Calculations on the reaction O-H* + MoO2Cl2 → O-MoO2Cl* + HCl (first ligand exchange) on Si0.5Ge0.5(100), with OH on each dimer's Si and H on its Ge, on alternate sides of the row (A = 1.22 nm² per surface cell) with r2SCAN+rVV10 (remark: one random arrangement of the alloy) yield a ZPE correction to the activation barrier, relative to the adsorbed state of -0.15 eV, a ΔZPE of the transition state relative to the separated reactants of -0.11 eV, a zero-point energy correction to the adsorption energy before reaction of 0.03 eV and a ΔZPE of reaction (separated reactants → separated products) of -0.11 eV.
Calculations on the etch step (*Si)SiF3 + HF(g) + HF(g) → *SiH + HF(g) + SiF4(g) (HF breaking the last Si-Si back bond, with a second HF as the proton's relay; once the site has reacted with 2 HF) on mono-H-terminated Si(111), one H per top-layer Si (surface area of 1.15 nm² per cell) with r2SCAN+rVV10 yield a ZPE correction to the activation energy from the adsorbed state of -0.15 eV, a zero-point correction to the apparent activation barrier, measured from the separated reactants of 0.00 eV, a ZPE correction to the coadsorption energy of the two reactant molecules before reaction of 0.15 eV and a ΔZPE of reaction (separated reactants → separated products) of 0.02 eV.
Calculations on the reaction O-SiMe3* + NH3 → O-H* + SiMe3(NH2) (inhibitor's displacement; following O-H* + SiMe3(NMe2) → O-SiMe3* + HNMe2; the grafted Si is bonded to one O of the surface) on hydroxylated α-cristobalite SiO₂(101) with 4.9 single silanols per nm² (A = 1.63 nm² per surface cell) with r2SCAN+rVV10 yield a ZPE correction to the activation barrier, relative to the adsorbed state of 0.04 eV, a ΔZPE of the transition state relative to the separated reactants of 0.15 eV, a zero-point energy correction to the adsorption energy before reaction of 0.10 eV and a ΔZPE of reaction (separated reactants → separated products) of -0.01 eV.
Calculations on the reaction CH3* + H* → CH4(g) (recombinative desorption) at two neighbouring top atoms (N-CH3 and N-H) on H-precovered GaN(000-1), reaction site excepted (θ_H = 0.75 ML, cell area 1.05 nm²) with r2SCAN+rVV10 (remark: the saddle covers only part of the step) yield a change in activation barrier due to zero-point energy of -0.31 eV.